At the HSE06 level, an O-for-As substitution (O_{As}) in cubic BAs in F-43m (remark: this method missed its lab check on levels) shows an emission width at 300 K (hole capture at charge -1) of 0.26 eV.
According to transition-state theory on rev-vdW-DF2//r2SCAN+rVV10, tetrakis(ethylmethylamido)hafnium adsorbed on a full inhibitor layer of pyridine (bound by pyridine → C5H4N* + ½ H2; 4.7 per nm²), less one molecule per cell, on clean (110) surface of tungsten (1.48 nm² cell) (remark: not checked against measurements; with estimated vibrations) has a Arrhenius activation energy of molecular desorption (250 °C) of 0.82 eV, a log10 of the rate constant of molecular desorption in s⁻¹ (150 °C) of 10.6 and a log10 of the rate constant of molecular desorption in s⁻¹ (250 °C) of 12.5.
At the optB88-vdW//rev-vdW-DF2 level, the Ru(CH2CHCHCH2)(CO)3* fragmentation step giving Ru(CO)3* + CH2CHCHCH2* on an Ru(0001) slab (remark: this method puts whole depositions too far uphill) shows a reaction energy (each species adsorbed separately) of -0.05 eV.
According to transition-state theory on ωB97M-V//r2SCAN+rVV10, the reaction Si-H* + aniline → Si-NHPh* + H2 on dimerized (100) face of Si0.5Ge0.5 (2×1 reconstruction, every dimer atom singly H-terminated) (1.22 nm² cell, gas at 10 Pa) (remark: r2SCAN+rVV10 missed its lab check on sticking probabilities; one random arrangement of the alloy) has a Arrhenius activation energy of the reaction from the adsorbed state (250 °C) of 1.67 eV, a log10 of the rate constant of the reaction from the adsorbed state in s⁻¹ (250 °C) of -4.6, a log10 of the reverse rate constant in s⁻¹ (250 °C) of -7.7 and a log10 of the reaction probability per collision (250 °C) of -17.1.
According to B2GP-PLYP-D3(BJ)//ωB97X-D3(BJ), the gas-phase ion-pair formation e⁻ + AsCl2(OEt) → AsCl2⁻ + OEt⁺ (rearranged) + e⁻ (remark: not checked against measurements; a ground state's spin is unsure) has a thermochemical threshold energy at 0 K of 7.81 eV.
According to HSE06 ΔSCF on r2SCAN+rVV10 geometries, a surface Al atom (bonded to 4 N, and to Mg of the adsorbate; 0.9 Å below the adsorbate-free surface's top heavy atom) beside intact adsorbed MgCp2 on clean (10-10)-oriented AlN surface (coverage 1.08 per nm²) (remark: its lab check passed, but had no case like this; partly dissociated, with a bond stretched by over 18%; its calibration, in a metal, may not carry over) has a core-level Al 2p3/2 binding energy (from the vacuum level of the adsorbate-free surface, calibrated to one measured line) of 77.31 eV.
At the transition-state theory on r2SCAN-D4//PBE0-D3(BJ) level, the gas-phase reaction VCl4 + H2O → VCl3(OH) + HCl (remark: not checked against measurements; the barrier from the reactants' complex may be much higher) shows a log10 of the rate per molecule in s⁻¹ under 100 Pa of the co-reactant (200 °C) of -0.3, a log10 of the rate per molecule in s⁻¹ under 100 Pa of the co-reactant (300 °C) of 0.3 and a log10 of the rate per molecule in s⁻¹ under 100 Pa of the co-reactant (400 °C) of 0.8.
According to r2SCAN, the F dopant at the O site of amorphous Ga-Zn-O with cation ratio Ga:Zn = 1:5 (at an O site originally bonded to Zn at 1.90 Å, Zn at 1.95 Å, Zn at 1.99 Å, Zn at 2.06 Å) (remark: a learned potential made the glass; not checked against measurements; one site in one model) has a reaction energy of filling the O vacancy (negative if favourable) (from ½F2, charge 0 when empty and +1 when filled, Fermi level at the conduction band minimum) of -4.41 eV and a reaction energy of filling the O vacancy (negative if favourable) (from ½F2, charge +2 when empty and +1 when filled, Fermi level at the conduction band minimum) of -4.46 eV.
At the LAK on r2SCAN geometries level, a Zn atom (bonded to 5 O; 3.99 Å from the defect) at an O vacancy (charge 0; the missing O was bonded to 1 In, 1 Ga and 1 Zn; nearest metals Ga at 1.5 Å, Zn at 1.8 Å, In at 1.8 Å, In at 3.4 Å and Zn at 3.4 Å) in a-InGaZnO4 model prepared by cooling at 3 K/ps (remark: such values missed their lab check; a learned potential made the glass) shows a quadrupole coupling C_Q of ⁶⁷Zn of 19.0 MHz.
At the r2SCAN level, charge-compensated Y/Ti co-doped polar orthorhombic HfO2 (Pca2_1) with Y on 12.5% and Ti on 6.25% of cation sites and vacancies on 3.12% of O sites (stress-free, one quasi-random Hf26Y4Ti2O62 cell) (remark: not checked against measurements; the polar phase is strongly distorted) shows a mean optical permittivity of 4.68.
According to r2SCAN, monoclinic P21/c Hf0.5Zr0.5O2 with 6.25% cation-site Sc doping and 1.56% of O sites vacant for charge compensation (clamped to the polar phase's (111) plane at +2% biaxial strain, in its own lowest orientation, one quasi-random Hf15Zr15Sc2O63 cell) (remark: not checked against measurements) has a shortest edge of the pseudocubic cell of 4.971 Å, a middle edge of the pseudocubic cell of 5.138 Å and a longest edge of the pseudocubic cell of 5.320 Å.
According to LAK on r2SCAN geometries, an O atom (bonded to 1 In and 2 Ga at 1.84 to 2.13 Å) in a-In-Ga-O (cation ratio In:Ga = 2:1) (defect-free, quenched sample 2) (remark: such values missed their lab check; a learned potential made the glass) has a quadrupole coupling C_Q of ¹⁷O of 5.03 MHz.
According to HSE06, a C-for-Zr substitution (C_{Zr}) in HfZrO4 in P2_1 (an ordered alloy, with the pure elements as reservoirs) (remark: a hybrid suits this metal reservoir poorly; not checked against measurements) has a formation energy with Fermi level at valence band top (charge -3) of 22.48 eV and a formation energy with Fermi level at valence band top (charge -4) of 27.71 eV.
According to PBEsol on HSE06 geometries, the B-vacancy pair (B_{Si}–V_{N}) in sinoite (Si2N2O) (charge -1, spin 1/2, about C1 symmetry, nucleus: Si with 1 O at 1.62 Å and 3 N at 1.73 to 1.74 Å, 2.91 Å from the atom with the most spin) (remark: this charge is never the stable one) has a net spin on the atom (in its Voronoi cell) of 0.010 electrons.
At the HSE06-D3//r2SCAN+rVV10 level, AlCl3 adsorbed on GaN(10-10), with one NH2 on each top Ga and one H on each top N (coverage 1.01 per nm², intact) (remark: not checked against measurements) shows an adsorption energy (against half a free Al2Cl6 molecule) of -2.29 eV.
According to LDA, Ba-doped polar orthorhombic HfO2 (Pca2₁) with Ba on 9.38% of cation sites and charge-compensating vacancies on 4.69% of O sites (stress-free, one quasi-random Hf29Ba3O61 cell) (remark: not checked against measurements; a more distorted form of the stress-free polar phase is lower) has a lattice constant a of 5.226 Å, a lattice constant b of 5.008 Å and a lattice constant c of 5.084 Å.
At the r2SCAN on r2SCAN+rVV10 geometries level, a Si atom (in Cl2Si; bonded to 2 Cl, and to O and Ir of the surface) of reacted SiHCl3 (split into Cl2Si (on Ir and O), H (on O) and Cl (on Ir)) on Ir(111), with a quarter layer of O in fcc hollows (2×2) (coverage 0.98 per nm²) (remark: other products may be lower) shows a Bader charge of Si (ground state) of 2.54 e, a Bader charge of Si (with the core hole, counting its charge) of 1.76 e and an adsorbate's gain of Bader electrons with the core hole (which overstates the charge transfer) of 1.34.
At the r2SCAN level, an O atom (neighbours Ga at 1.89 Å (which has 4 O), Zn at 1.97 Å (4 O), Zn at 2.06 Å (4 O), In at 2.15 Å (5 O)) in amorphous In-Ga-Zn oxide (In:Ga:Zn = 1:2:1) (defect-free, quenched sample 2) (remark: not checked against measurements; a learned potential made the glass) shows an initial-state O 1s binding-energy shift (relative to its element's mean in the defect-free film) of 0.66 eV.
According to rev-vdW-DF2//r2SCAN+rVV10, the reaction SiCl3* + H* → SiCl2* + HCl(g) (elimination from an adsorbed fragment; the group's Cl leaves with the other site's H, and its Si atom bonds to that site) at the two atoms of one dimer (Si-SiCl3 and Si-H) on otherwise H-covered Si(001)-2×1 (2.36 nm² cell) (remark: not checked against measurements) has an activation barrier of 2.75 eV and a reverse barrier (from the adsorbed products) of 0.76 eV.
At the r2SCAN level, bcc W(110) under a monolayer of hexagonal BN (114 Å² surface cell) (remark: not checked against measurements) shows a fraction of reflected electrons that keep their in-plane wavevector of 1 and a fraction of electrons reflected into another band of 0.04.
At the r2SCAN level, Fd-3m Ge_(1−x)In_x with x = 0.781% (3.4×10²⁰ substitutional In atoms per cm³) (periodic array of neutral dopants, at the undoped r2SCAN lattice, no spin-orbit coupling, conduction band edge taken at L) (remark: not checked against measurements) shows a shift on doping of the lowest level into which the conduction band edge splits of 0.015 eV, a spectral weight of the lowest level into which the conduction band edge splits of 74 %, a shift on doping of the second-lowest level into which the conduction band edge splits of 0.086 eV and a spectral weight of the second-lowest level into which the conduction band edge splits of 19 %.
At the B3LYP-D4/C-PCM with no outer waters level, the uncharged aqueous species [Zn(C2H2O2S)(H2O)4] (octahedral, singlet, ligand bound by 1 carboxyl O and 1 thiol S; ligand, in any protonation state: thioglycolate) shows a bond length from Zn to the ligand's carboxyl O of 2.083 Å, a bond length from Zn to the ligand's thiol S of 2.333 Å, a shortest bond length from Zn to water of 2.179 Å and a longest bond length from Zn to water of 2.254 Å.
According to harmonic transition-state theory on rev-vdW-DF2, the reaction Si3H8* + F* → SiH3SiH2SiH2* + HF* on Si-terminated Mo3Si(110) (remark: this method missed its lab check on barriers) has a log10 of the forward rate constant in s⁻¹ (200 °C, per site at unit coverages) of -3.2, a log10 of the forward rate constant in s⁻¹ (300 °C, per site at unit coverages) of -0.3 and a log10 of the forward rate constant in s⁻¹ (400 °C, per site at unit coverages) of 1.7.
At the B2GP-PLYP-D3(BJ)//ωB97X-D3(BJ) level, the gas-phase ion-pair dissociation e⁻ + SeO2Cl2 → SeO2Cl⁺ (rearranged) + Cl⁻ + e⁻ (remark: not checked against measurements) shows a thermochemical threshold energy at 0 K of 8.05 eV.
According to ωB97X-D3(BJ), gaseous MoCl5(OMe2)⁺ (singlet, cation of: pentachloro(dimethyl ether)molybdenum) has a shortest Mo-Cl distance (center to ligand) of 2.157 Å, a longest Mo-Cl distance (center to ligand) of 2.230 Å, a Mo-O distance of 2.268 Å, a smallest Cl-Mo-Cl angle of 88 degrees, a largest Cl-Mo-Cl angle of 165 degrees and a smallest Cl-Mo-O angle of 81 degrees.
According to r2SCAN+rVV10, a lone rhodium adatom on Rh(100) has a distance to the nearest Rh atom (at the easiest hop's saddle) of 2.35 Å, a height above the clean surface's outermost atom (at the easiest hop's saddle) of 1.83 Å, a Bader charge (at the easiest hop's saddle) of 0.04 e and a magnitude of its Hirshfeld spin moment (at the easiest hop's saddle) of 1.21 μB.
According to HSE06-D3(BJ)//r2SCAN+rVV10, the etch reaction LaCl3(s) + 2 CH4(g) → LaCl(CH3)2(g) + 2 HCl(g) of LaCl3 (bulk) in P63/m (remark: only r2SCAN+rVV10 has a lab check's verdict) has an overall reaction energy per atom removed of 9.11 eV.
According to HSE06, a H interstitial defect (H_{i}) in β-Ga2O3 (remark: a lower state may be missing) has a highest stable charge of 1 e and a lowest stable charge of 0.00 e.
At the rev-vdW-DF2 on r2SCAN+rVV10 geometries level, the reaction Si-O + HCl → Si-Cl + H-O of one molecule with one Si-O bond in porous low-k organosilicate glass (SiCOH) with two methyl groups per three Si atoms (simulated as Si27C18O45H54) (at one 1.62 Å bond picked as typical, with the attacked Si bonded to 3 O and 1 C, and the leaving O to 2 Si at an angle of 141° to the bond) (remark: not checked against measurements; the glass is a bond-switching model) shows an energy of the molecule beside the bond before it reacts (relative to the free gas and the empty glass) of -0.34 eV.
At the r2SCAN+rVV10 level, an individual Ti atom on the (110) surface of Mo (unreacted with the surface) (remark: this method missed its lab check) shows a binding energy against the free atom (positive if bound) of 4.84 eV.
According to ωB97M-V/C-PCM//B3LYP-D4, the rupture of the Ge–H bond in GeH2(GeH3)-H (a cluster representing germanium) on reaction with HF2⁻ in aqueous medium (3 further explicit waters, etchant at 1 mol/L, direct path with no adduct) (remark: this method missed its lab check; ωB97M-V's barriers for Ge and SiGe are far above those from measured etch rates) has a Gibbs energy barrier at 25 °C (largest rise from the reactants or any minimum reached first) of 137.8 kJ/mol and a log10 of the Eyring rate per bond in s⁻¹ (25 °C, 1 mol/L of etchant) of -11.3.
At the r2SCAN level, an O atom (bonded to 3 In; 3.48 Å from the defect) at an O vacancy (charge 0; the missing O was bonded to 2 In, 1 Ga and 1 Zn; nearest metals Ga at 1.7 Å, In at 2.0 Å, In at 2.2 Å, Zn at 2.2 Å and Zn at 3.1 Å) in amorphous multicomponent oxide with In, Ga and Zn cations in a mole ratio of 2:1:1 (remark: not checked against measurements; a learned potential made the glass; it may ionize in a larger cell; with the core hole its sign may differ) shows an initial-state O 1s binding-energy shift (relative to its element's mean in the defect-free film) of -0.43 eV and an initial-state O 1s binding-energy shift (relative to the same atom without the defect) of 0.01 eV.